DFT results

[r²SCAN+rVV10] α-cristobalite SiO₂(101) slab terminated by 4.9 single Si–OH groups per nm² of surface, etch step (*O)3TiF + HF(g) + H2O(g) → (*O)2TiF2···*OH + H2O(g) (HF adding across the Ti-O back bond, with H2O as the proton's relay; Ti in place of the reacting Si atom), 1.63 nm² cell (remark: so low a frequency is only rough): TS imaginary frequency (lower bound) = 154 cm⁻¹